First-principles data

With r²SCAN-D4//ωB97X-D3(BJ), we obtain for gaseous WCpH2⁻ (triplet, anion of: (cyclopentadienyl)dihydridotungsten) (remark: the singlet is spin-contaminated, so the true gap may differ much) an E(singlet) − E(triplet) of 0.18 eV.

Calculations on trigonal La2O3 (P-3m1, No. 164) (A-type structure, in tension along [0001], other stresses relaxed) with DFT-r2SCAN yield an elastic strain energy per atom under a tensile strain of 1% of 0.5 meV per atom, an elastic strain energy per atom under a tensile strain of 2.5% of 2.9 meV per atom, an elastic strain energy per atom under a tensile strain of 5% of 11.8 meV per atom, an elastic strain energy per atom under a tensile strain of 7.5% of 26.3 meV per atom, an elastic strain energy per atom under a tensile strain of 10% of 46.2 meV per atom and an elastic strain energy per atom under a tensile strain of 12.5% of 70.2 meV per atom.

With ωB97M-V//ωB97X-D3(BJ), we obtain for the gas-phase dissociation TaO(OMe)3 → Ta(OMe)3 + O (remark: not checked against measurements) a 0 K bond dissociation energy of 7.76 eV.

With PBE0-D3(BJ)//ωB97X-D3(BJ), we obtain for gaseous H3PO4 (name: phosphoric acid) (remark: not checked against measurements) an adiabatic ionisation energy of 10.35 eV.

With HSE06 on r²SCAN geometries, we obtain for an In atom (bonded to 6 O; 2.60 Å from the defect) at interstitial H (charge +1; as a hydroxyl; nearest metals Zn at 2.4 Å, Zn at 2.6 Å, In at 2.6 Å, In at 2.8 Å and In at 3.0 Å) in non-crystalline In-Zn oxide of metal composition In:Zn = 1:1 (remark: such values missed their lab check, which had only other elements; a learned potential made the glass) a ¹¹⁵In NQCC (C_Q) of -146 MHz.

Calculations on gaseous WCl3(OH)⁻ (quartet, anion of: trichloro(hydroxo)tungsten) with ωB97X-D3(BJ) yield a Hirshfeld charge q(W) of 0.29 e, a least positive chlorine partial atomic charge (Hirshfeld) of -0.39 e, a Hirshfeld charge of the most positive chlorine atom of -0.33 e, an OH group charge (Hirshfeld) of -0.23 e, a net Hirshfeld spin population at the W site of 2.54 and a lowest Hirshfeld spin population among the chlorine atoms of 0.12.

With transition-state theory on HSE06-D3(BJ)//r²SCAN+rVV10, we obtain for the reaction O-H* + MoO2Cl2 → O-MoO2Cl* + HCl at a full inhibitor layer of butylphosphonic acid (bound by BuPO3H2 + OH* → PC4H10O3* + H2O; 3.4 per nm²) on amorphous SiO2 with 4.1 OH per nm² (1.45 nm² cell, gas at 10 Pa) (remark: not checked against measurements; an unconfirmed saddle; one patch of a glass that a learned potential made; the slab has a lower form; with estimated vibrations) a log10 k_fwd (k_fwd in s⁻¹, adsorbed reactant) at 400 °C of -2.8.

Calculations on the reaction Pt(CH3)2* → Pt(CH2)(CH3)* + H* on Pt(111) with harmonic transition-state theory on optB88-vdW//rev-vdW-DF2 (remark: the same calculation in rev-vdW-DF2 missed its lab check on barriers; a stray imaginary mode, so a lower structure may lie near) yield a log₁₀ of the forward rate constant k_f (s⁻¹) at 200 °C of 6.3, a log₁₀ of the forward rate constant k_f (s⁻¹) at 300 °C of 7.4, a log₁₀ of the forward rate constant k_f (s⁻¹) at 400 °C of 8.1 and a log₁₀(k_−1/s⁻¹), reverse step, per site with θ = 1 for each reacting adsorbate, T = 300 °C of 5.7.